Calculated properties

Calculations on Cu2 O4 Sn1 Zn1 [#164] (-1% (0001) biaxial strain) with LDA yield a theoretical band gap of 0.00 eV.
With PBE+rVV10L, we obtain for Nb1 O8 Ta1 Y2 [#5] (+1.5% axial strain in the [001] direction) a theoretical band gap of 3.61 eV.
With HSE06@PBE, we obtain for Ba1 Cd1 Cl2 F2 [#166] (in the unit cell of BaHgF2Cl2) a theoretical band gap of 5.12 eV.
With PBEsol, we obtain for Cd2 Se1 Te2 Zn1 [#156] (-0.8% (10-10) biaxial strain) (remark: doubtful: the gap is so narrow that the bands may be crossed or inverted) a theoretical band gap of 0.11 eV.
With GW (G0W0 from PBE), we obtain for Al1 B3 N4 [#25] (at 4.5 gigapascals) a theoretical band gap of 3.83 eV.
Calculations on O1 S1 Sr2 [#166] with PBE0@PBE yield a theoretical band gap of 4.36 eV.
Calculations on AgIn [P-6m2] (-1% uniaxial strain along [11-20]) with LDA yield a theoretical band gap of 0.00 eV.
Calculations on S5 Se3 Sn3 Ti1 [#156] (-2.4% axial strain in the [1-100] direction) with LDA (remark: doubtful: the gap is so narrow that the bands may be crossed or inverted) yield a theoretical band gap of 0.05 eV.
Calculations on O6 Pb2 Sb1 Sc1 [#123] (-3% axial strain in the [110] direction) with HSE06 yield a theoretical band gap of 3.18 eV.
Calculations on BaTiO3 [Amm2] (-4.5% biaxial strain in the (010) plane) with PBEsol yield a theoretical band gap of 2.24 eV. In experiments on unstrained BaTiO3 (tetragonal, P4mm), the band gap is 3.2 eV.
Calculations on Lu2 Mg1 O4 [#139] (at 4.5 gigapascals) with AM05 yield a theoretical band gap of 3.55 eV.
With rev-vdW-DF2, we obtain for Au7Pd3Sn2Bi3 [P3m1] a theoretical band gap of 0.00 eV.